DFT results

Crystal & System & Functional & Remark & Quadrupole coupling C_Q of ¹¹⁵In [MHz] & Field-gradient asymmetry η \\
\hline
amorphous InGaZnO_x (In/Ga/Zn molar ratio 2/1/3) & In atom (bonded to 5 O at 2.03 to 2.23 Å), defect-free, quenched sample 6 & r²SCAN & such values missed their lab check, which had only other elements; a learned potential made the glass & -168 & 0.55 \\